Calculated properties

r2SCAN+SOC gives intermetallic MgAuCu₂ (100) [#139] (3.9 Å thin film) an electronic density of states near the Fermi level (within about 0.2 eV) of 0.427 states/eV per atom. DFT-PBEsol predicts that the (11-20) surface of PtPdNi2 [R3m] (6.7 Å film) has an electronic density of states near the Fermi level (within about 0.2 eV) of 1.607 states/eV per atom, a spin polarization near EF of -61.30 % and a largest local spin magnetic moment μ_spin of 0.876 μ_B. DFT (r2SCAN) predicts that intermetallic MgZn₂ (001) [#15] (9.6 Å thin film) has an electronic density of states near the Fermi level (within about 0.2 eV) of 0.267 states/eV per atom. DFT (r2SCAN) predicts that intermetallic Hf₂Pd₂Au [#63] has an electronic density of states near the Fermi level (within about 0.2 eV) of 0.506 states/eV per atom. DFT-PBEsol gives HfNb₂P (hafnium niobium phosphide) [#63] an electronic density of states near the Fermi level (within about 0.2 eV) of 0.455 states/eV per atom, an arithmetic mean of the Voigt and Reuss shear moduli of 97.54 GPa, an E_VRH of 248.8 GPa, a VRH Poisson's ratio of 0.275, a polycrystalline longitudinal sound velocity of 5.710 km s⁻¹ and a transverse elastic wave velocity in the polycrystal of 3.179 km s⁻¹. HISS gives intermetallic Co₄Ni₅ [#139] an electronic density of states near the Fermi level (within about 0.2 eV) of 0.234 states/eV per atom, a spin polarization near EF of -21.60 % and a largest local spin magnetic moment μ_spin of 1.910 μ_B. DFT (r2SCAN) gives intermetallic CaLa₂Ni₂ [#65] an electronic density of states near the Fermi level (within about 0.2 eV) of 0.859 states/eV per atom. DFT-PBEsol predicts that the (110) surface plane of Fe₄Ge (iron germanide) [#87] (4.4 Å thin film) has an electronic density of states near the Fermi level (within about 0.2 eV) of 0.983 states/eV per atom, a spin polarization near EF of -46.77 % and a largest local spin magnetic moment μ_spin of 2.612 μ_B. SCAN+rVV10 gives intermetallic ZrIn₂Al (100) [#139] (10.3 Å thin film) (remark: doubtful) an electronic density of states near the Fermi level (within about 0.2 eV) of 0.571 states/eV per atom. DFT-PBEsol gives the (112̄0) surface plane of V₂IrC (vanadium iridium carbide) [#160] (8.5 Å thin film) an electronic density of states near the Fermi level (within about 0.2 eV) of 0.860 states/eV per atom. SCAN+rVV10 predicts that the (101̄0) surface plane of La₃CoAl₃Si₂ (lanthanum cobalt aluminum silicide) [#189] (18.4 Å thin film) has an electronic density of states near the Fermi level (within about 0.2 eV) of 0.467 states/eV per atom. r2SCAN+rVV10 gives intermetallic ZnIr₂Sn₂ (112̄0) [#164] (8.7 Å thin film) an electronic density of states near the Fermi level (within about 0.2 eV) of 0.462 states/eV per atom. DFT (LDA) predicts that the (11-20) surface of RuIr3 [R-3m] (5.4 Å film) has an electronic density of states near the Fermi level (within about 0.2 eV) of 1.332 states/eV per atom. r2SCAN+D3(BJ) gives Mg3Pt7 [C2/m] an electronic density of states near the Fermi level (within about 0.2 eV) of 0.595 states/eV per atom. DFT (LDA) predicts that a film with its surfaces parallel to the (110) planes of intermetallic Hf₂Au₃ (thickness ~7 Å, Hg replacing the outermost Au atoms) has an electronic density of states near the Fermi level (within about 0.2 eV) of 1.148 states/eV per atom. r2SCAN+SOC predicts that the (10-10) surface of BaCu2Al [P63/mmc] (7.4 Å film) has an electronic density of states near the Fermi level (within about 0.2 eV) of 0.519 states/eV per atom. HSEsol gives the (100) surface of BaZnAlSi2 [I-4m2] (8.9 Å film) an electronic density of states near the Fermi level (within about 0.2 eV) of 0.182 states/eV per atom. PBEsol+SOC gives the (10-11) surface of YMn6Ge6 [P6/mmm] (3.9 Å film) an electronic density of states near the Fermi level (within about 0.2 eV) of 1.028 states/eV per atom, a largest local spin magnetic moment μ_spin of 3.500 μ_B and a largest magnitude of the atomic orbital moment μL of 0.016 μ_B. DFT-PBEsol gives a film with its surfaces parallel to the (112̄0) planes of YHfP₂ (yttrium hafnium phosphide) (~8 Å thick, indexed on the ordered crystal's axes, outermost Y replaced by Er) an electronic density of states near the Fermi level (within about 0.2 eV) of 1.183 states/eV per atom, a spin polarization near EF of -71.36 % and a largest local spin magnetic moment μ_spin of 2.415 μ_B. hybrid DFT (HSE06) gives intermetallic DyAl₃ [#221] an electronic density of states near the Fermi level (within about 0.2 eV) of 1.071 states/eV per atom, a spin polarization near EF of -75.93 % and a largest local spin magnetic moment μ_spin of 4.597 μ_B. hybrid DFT (HSE06) gives intermetallic U₂Fe₂Sn (100) [#127] (10.8 Å thin film) an electronic density of states near the Fermi level (within about 0.2 eV) of 0.713 states/eV per atom. hybrid DFT (HSE06) gives the (010) surface of HfPdSb [Pnma] (6.5 Å film) an electronic density of states near the Fermi level (within about 0.2 eV) of 0.321 states/eV per atom. hybrid DFT (HSE06) gives intermetallic CrPd₃Au [#15] (remark: not the ground state) an electronic density of states near the Fermi level (within about 0.2 eV) of 0.322 states/eV per atom, a spin polarization near EF of 11.16 % and a largest local spin magnetic moment μ_spin of 3.660 μ_B. r2SCAN+SOC gives intermetallic Mg₃Pd₂In (110) [#123] (4.4 Å thin film) an electronic density of states near the Fermi level (within about 0.2 eV) of 0.573 states/eV per atom. r2SCAN+SOC gives Mo₃TaC₂N₂ (112̄0) [#187] (7.2 Å thin film) an electronic density of states near the Fermi level (within about 0.2 eV) of 0.457 states/eV per atom. HISS+SOC predicts that a freestanding sheet of NbSiSe [#129] (2-layer) has an electronic density of states near the Fermi level (within about 0.2 eV) of 0.284 states/eV per atom. DFT (r2SCAN) predicts that the (010) surface plane of Sr₂AgGe₂ (strontium silver germanide) [#12] (9.3 Å thin film) has an electronic density of states near the Fermi level (within about 0.2 eV) of 0.507 states/eV per atom. hybrid DFT (HSE06) predicts that the (001) surface plane of Ti₂VC₂ (titanium vanadium carbide) [#12] (11.0 Å thin film) has an electronic density of states near the Fermi level (within about 0.2 eV) of 0.447 states/eV per atom. DFT-PBEsol gives intermetallic WCrFeAl (110) [#216] (4.1 Å thin film) an electronic density of states near the Fermi level (within about 0.2 eV) of 0.822 states/eV per atom, a spin polarization near EF of -10.07 % and a largest local spin magnetic moment μ_spin of 2.187 μ_B. hybrid DFT (HSE06) predicts that intermetallic Pd₃Au₄Cu [#12] has an electronic density of states near the Fermi level (within about 0.2 eV) of 0.245 states/eV per atom. vdW-DF3-opt2 predicts that the (11-20) surface of Sc2HfIr2 [P-3m1] (4.5 Å film) has an electronic density of states near the Fermi level (within about 0.2 eV) of 1.026 states/eV per atom. LDA (VWN) predicts that a freestanding sheet of NiTeS [#156] (4-layer) has an electronic density of states near the Fermi level (within about 0.2 eV) of 0.478 states/eV per atom.